Crystal; Space group; System; Theory; Defect's classical barrier to capture [eV]; Peak energy of the acceptor's emission [eV]; Defect's formation energy in mid-gap, under the growth that favours it [eV]
RbTe2Y; R-3m; substitutional antimony on the tellurium site; the study of a defect (r2SCAN+rVV10, against HSE06's band edges, with one trapped carrier's self-interaction removed); 0.71; 0.96; 0.73